r2SCAN run on AsIn2P [Pca2_1, No. 29], (100) surface plane, slab thickness = 3.6 Å finished: ionisation energy = 5.6 eV